formula & space group & method & formation energy [eV per atom] \\
\hline
triclinic Ca$_5$VP$_4$ & P1 & r2SCAN & -1.12 \\
monoclinic Y$_2$TiSnO$_6$ & P2$_1$/m & r²SCAN+rVV10 & -3.31 \\
trigonal Zn$_3$In$_2$O$_4$ & P$\bar{3}$m1 & r2SCAN & -1.42 \\
tetragonal GeMoO$_4$ & P$\bar{4}$2$_1$m & r2SCAN & -1.91 \\
triclinic Cr$_4$Ti$_5$Si$_3$O$_{20}$ & P1 & r²SCAN+U & -2.90 \\
TcMn4OsZn2C & Pmmm & r2SCAN & -0.03 \\
triclinic BiOS & P$\bar{1}$ & r²SCAN+rVV10 & -0.95 \\
Ag2Zn2SiO5 & P1 & r2SCAN & -1.59 \\
FeBeSi & I4mm & r2SCAN & -0.25 \\
tetragonal LiFe(O$_2$)$_2$ & P4$_2$/n & HSE06 & -0.83 \\
triclinic GaSi & P$\bar{1}$ & r2SCAN & 0.04 \\
monoclinic CaHfO & Cm & r2SCAN & -2.09 \\